* ordered Zr0.6Ti0.4N in R-3m, V_N^0 (site 1 of 3), 40-atom cell: DFT (PBE) density of states within about 0.4 eV of the Fermi level 0.390 states/eV per atom
* Ta2Se in P4/nmm, Ti_Ta (8-fold site), 1 in 16: vdW-DF-C09 density of states within about 0.4 eV of the Fermi level 0.506 states/eV per atom
* Mo3W4N7 in P-6m2: DFT (r2SCAN) density of states within about 0.4 eV of the Fermi level 0.540 states/eV per atom
* NbWSi4 in C2/m, under -3% of biaxial strain in the (001) plane ({101} on the underlying tetragonal axes): MS2 density of states within about 0.4 eV of the Fermi level 0.248 states/eV per atom